Simulation summary

Compound	Space group	System	Functional	Remark	Result
pristine W(110)	-	reaction HfCl4 → HfCl3* + Cl* at a full inhibitor layer of 1-hexyne (bound by BuCCH → C6H9* + ½ H2; 5.4 per nm²), lateral cell area 1.48 nm², under 10 Pa of gas	transition-state theory on r²SCAN+rVV10	not checked against measurements; from a constrained structure, not a true saddle; other bonds change too; the inhibitors move aside, over an unknown barrier; the top may be a constrained point on the way into the layer; with estimated vibrations	log10 of the reverse rate constant in s⁻¹ (250 °C) 7.9
amorphous In-Ga-Zn oxide (In:Ga:Zn = 3:1:2)	-	O atom (bonded to 2 In and 1 Ga at 1.85 to 2.20 Å), defect-free, quenched sample 1	r2SCAN meta-GGA	such values missed their lab check; a learned potential made the glass	quadrupole coupling C_Q of ¹⁷O 4.34 MHz; field-gradient asymmetry η 0.66
the gas-phase dissociative electron attachment e⁻ + TeH(SiMe3) → TeH + SiMe3⁻	-	-	B2GP-PLYP-D3(BJ)//ωB97X-D3(BJ)	not checked against measurements	thermochemical threshold energy at 0 K 2.15 eV
MoCp(CO)2(NO) adsorbed on Mo(110) precovered with 4.6 H per nm²	-	1.75 nm² of surface per periodic cell	rev-vdW-DF2	this method missed its lab check on clean surfaces; an adsorbed state may be short-lived; it may split as it lands	change in adsorption energy from the clean surface (positive if weaker) 0.06 eV
amorphous In-Zn oxide (In:Zn = 1:1)	-	O atom (neighbours Zn at 1.95 Å (which has 5 O), Zn at 1.98 Å (4 O), Zn at 2.07 Å (5 O), In at 2.24 Å (6 O)), defect-free, quenched sample 2, 1 eV broadening, energy scale calibrated to ZnO's measured peak	r²SCAN with half a core hole	not checked against measurements; a learned potential made the glass	peak cross-section of the O K-edge absorption (1st of 2 peaks) 0.95 Mb; peak cross-section of the O K-edge absorption (2nd of 2 peaks) 1.30 Mb
zinc blende gallium monophosphide	F-43m, no. 216	B substitutional on Ga (B_Ga), electrically neutral, 1x10^20 defects/cc	HSE06 (partly with r²SCAN force constants) + T-matrix and Boltzmann transport	the same calculation in r2SCAN missed its lab check	lattice thermal conductivity at 200 K 90.7 W/(m K); lattice thermal conductivity at 400 K 49.9 W/(m K); lattice thermal conductivity at 600 K 34.4 W/(m K)
gas-phase reaction RhCp(cod) + NH3 → Rh(NH2)(cod) + CpH	-	cod: 1,5-cyclooctadiene	r²SCAN-D4//PBE0-D3(BJ)	not checked against measurements; the saddle lies below the separated products; the barrier from the reactants' complex may be much higher	activation enthalpy at 298 K (one step, from separated reactants) 129.7 kJ/mol
amorphous Si3N4 with 4.3 NH2 and 4.3 NH per nm²	-	reaction [C6H3N3]H* + RuO4 → [C6H3N3]ORuO2(OH)* at a full inhibitor layer of benzotriazole (bound by benzotriazole + NH2* → C6H4N3* + NH3; 3.4 per nm²), 1.16 nm² cell	r²SCAN+rVV10	not checked against measurements; its edge-sharing tetrahedra may be unusually reactive; one patch of a glass that a learned potential made; the slab has a lower form	transition-state energy (relative to the separated reactants) 0.29 eV; activation barrier (from the adsorbed state) 1.03 eV; reaction energy (from the separated reactants to the adsorbed products) -1.55 eV
added oxygen atom in amorphous Ta4N	-	mean over cells, most stable site half filled in equilibrium with ideal triplet O2 gas	RPBE on rescaled r²SCAN geometries	not checked against measurements; a most stable site has a host atom moved to another place, and a lower one may have been missed; a learned potential made the glass	log10 of the gas pressure in bar (25 °C) -111.5; log10 of the gas pressure in bar (100 °C) -87.2; log10 of the gas pressure in bar (400 °C) -44.1
step from cyclo[C(O)CCHCH2CCHCHCH2]* and O* (initial state) to cyclo[C(O)CCHCHCCHCHCH2]* and OH* (final state) on the Rh(211) facet	-	-	optB88-vdW//rev-vdW-DF2	the same calculation in rev-vdW-DF2 missed its lab check	activation barrier from the separately adsorbed reactants 1.23 eV
wurtzite BeO	P63mc	Ge on Be's site	r²SCAN with HSE06 band edges	an unsure finite-size correction; a charge may not be stable; the host's gap may be too narrow	transition level above valence band (+2/+1) 5.01 eV; transition level below conduction band (+2/+1) 4.55 eV; transition level above valence band (-2/-3) 8.40 eV; transition level below conduction band (-2/-3) 1.17 eV
germanium (Ge)	Fd-3m, no. 227	ordered Si-for-Ge substitution (1 per 2 Ge sites), F-43m GeSi cell, zero net charge, (111)[11-2] shear deformation with all other strains free to relax	RPBE	-	true shear stress (at 35% shear strain) 6.18 GPa